Calculated properties

F adatom on free-standing monolayer 2H-MoSe2 by r2SCAN+rVV10 (remark: not checked against measurements) -> binding energy of the free neutral atom to the sheet (positive if bound) 1.58 eV
interstitial sulfur embedded within a suspended 2H-phase MoS2 monolayer subjected to 4% equibiaxial tension by hybrid DFT (HSE06) (remark: the same atoms are lower as another defect; not checked against measurements) -> binding energy of the free neutral atom to the sheet (positive if bound) -1.71 eV
an adatom of K on free-standing monolayer 1T-PtS2 by rev-vdW-DF2 (remark: not checked against measurements) -> binding energy of the free neutral atom to the sheet (positive if bound) 2.14 eV
fluorine adatom on free-standing single-layer 1T-PtSe2 by rev-vdW-DF2 (remark: not checked against measurements) -> binding energy of the free neutral atom to the sheet (positive if bound) 2.45 eV
titanium interstitial embedded in the layer of an unsupported 2H-MoTe2 monolayer by r2SCAN+rVV10 (remark: not checked against measurements) -> binding energy of the free neutral atom to the sheet (positive if bound) 4.44 eV
an adatom of Au on free-standing monolayer 1T-SnS2 by hybrid DFT (HSE06) (remark: not checked against measurements) -> binding energy of the free neutral atom to the sheet (positive if bound) 1.26 eV
an adatom of Y on free-standing monolayer InSe by r2SCAN+rVV10 (remark: the same atoms are lower as another defect; not checked against measurements) -> binding energy of the free neutral atom to the sheet (positive if bound) 3.52 eV
single Se adatom on 4% biaxially tensile-strained freestanding monolayer 2H-WSe2 by r2SCAN+rVV10 (remark: not checked against measurements) -> binding energy of the free neutral atom to the sheet (positive if bound) 1.32 eV
O adatom adsorbed above the outer Se atomic plane of free-standing monolayer Janus 2H-MoSSe by hybrid DFT (HSE06) (remark: not checked against measurements) -> binding energy of the free neutral atom to the sheet (positive if bound) 2.15 eV
free-standing GaTe monolayer with an H adatom by r2SCAN+rVV10 (remark: the same atoms are lower as another defect; not checked against measurements) -> binding energy of the free neutral atom to the sheet (positive if bound) 0.55 eV
an adatom of O on free-standing monolayer WS2 (2H) under 2% biaxial tension by r2SCAN+rVV10 (remark: not checked against measurements) -> binding energy of the free neutral atom to the sheet (positive if bound) 3.30 eV
indium adatom on free-standing single-layer 1T-HfS2 by hybrid DFT (HSE06) (remark: depends on the cell's size; not checked against measurements) -> binding energy of the free neutral atom to the sheet (positive if bound) 1.85 eV
free-standing h-BN monolayer with an C adatom by r2SCAN+rVV10 (remark: not checked against measurements) -> binding energy of the free neutral atom to the sheet (positive if bound) 1.08 eV
aluminum adatom on free-standing single-layer 1T-SnSe2 by hybrid DFT (HSE06) (remark: depends on the cell's size; not checked against measurements) -> binding energy of the free neutral atom to the sheet (positive if bound) 3.94 eV
adatom of O on free-standing puckered monolayer GeS by r2SCAN+rVV10 (remark: the same atoms are lower as another defect; depends on the cell's size; not checked against measurements) -> binding energy of the free neutral atom to the sheet (positive if bound) 4.54 eV
Ti-adatom defect on free-standing monolayer PdS2 in the pentagonal phase by rev-vdW-DF2 (remark: not checked against measurements) -> binding energy of the free neutral atom to the sheet (positive if bound) 6.58 eV